- Ti2VNi3 in R-3m, -2% uniaxial strain along [1-100]: r2SCAN unit-cell parameter a 4.756 Å, lattice parameter c 11.60 Å, theoretical density 6.991 g/cm^3, mean NN distance 2.494 Å, minimum first-shell distance around Ni 2.372 Å, largest Ni–ligand distance in the first coordination shell 2.422 Å
- Sr2Fe2CP2 in C2/m: PET-OMat-S (machine-learned potential) formation energy from the elements -0.65 eV atom⁻¹
- La4Zn3 in R-3: PBEsol second-order elastic constant C33 79.92 GPa, second-order elastic constant C44 13.91 GPa, isotropic Poisson ratio (VRH) 0.345, longitudinal sound speed in the polycrystalline material 3.139 km/s, S-wave velocity of the polycrystalline material 1.528 km/s, Θ_D (elastic) 172.8 K
- AgSnSb in P3m1, biaxially strained by +1% in the (0001) plane: HSE06 D(E) averaged from about 0.2 eV below to about 0.2 eV above E_F 0.376 states/eV per atom, average electron speed at the Fermi level 9.012 10⁵ m/s
- Pt5PbGe in P4/mmm: HSEsol computed band gap 0.00 eV
- tetragonal barium tungsten oxide, biaxially strained by -2% in the (100) plane: HSE06 computed direct gap E_g,dir 6.313 eV, ΔE vs. the undeformed cell 3.811 meV per atom, average in-plane stress (tensile positive) -1.602 GPa
- RuWO5 in C2/c: LAK (remark: doubtful: it includes the strain energy of another functional's geometry) formation energy from the elements -1.69 eV atom⁻¹
- ordered Mg0.25Zn0.75Se in P-43m, fixed MgZn3Po4 cell: TASK reciprocal of the direction-averaged inverse hole effective mass 0.446 m0
- Ca3CoC4 in C2/m: PBEsol formation energy from the elements -0.09 eV atom⁻¹
- SnC2N2Se2 in P-1: r²SCAN+rVV10 V/N 21.0 Å³/atom
- Ni7GaAs2 in I4/mmm, biaxially strained by +2% in the (001) plane: revTPSS D(E) averaged from about 0.2 eV below to about 0.2 eV above E_F 0.560 states/eV per atom
- LaAg3O4 in Pm-3n: SevenNet-0 (machine-learned potential) (remark: without LO-TO splitting) highest phonon wavenumber at q = 0 (without LO–TO splitting) 407 1/cm
- ordered Ge0.875Si0.125 in P-4m2, uniaxial strain ∥ [100]: +2%, transverse dimensions constant: HSE03 computed direct gap E_g,dir 0.765 eV
- Mg3InHf4Co6 in Pm: LDA computed band gap 0.00 eV
- Na2LiPSe4 in I-4: DD-r²SCANH computed direct gap E_g,dir 3.074 eV, median of the energy distribution of optical transitions 7.560 eV
- POF in P21: revM06 computed direct gap E_g,dir 7.322 eV